Computed values

Compound; Case; Theory; Cl vibrational frequency (lower of two transverse modes, frozen lattice) [1/cm]; Higher of the two Cl vibrational frequencies perpendicular to the path (host atoms fixed) [1/cm]
transition state for diffusion of Cl into the Al-terminated θ-CuAl2(001) surface; 1.4 Cl atoms/nm², between its most stable site up to 2.15 Å deep and that 2.15 to 5 Å deep; rev-vdW-DF2; 137; 273